We ran r²SCAN+rVV10 on 1T-CrTe2 (space group P-3m1) and found that its volume is 26 Å³/atom.
We ran HSE12s on Ba2Au4ZnGaIn2 (space group C222) (+1% biaxial strain in the (001) plane) and found that its volume is 25 Å³/atom.
When LaBiFeAlO6 (space group No. 146) is calculated with HSE03 (remark: not the ground state), the volume is 12 Å³/atom.
We ran optB88-vdW on AgCuSb (space group No. 216) and found that its volume is 22 Å³/atom.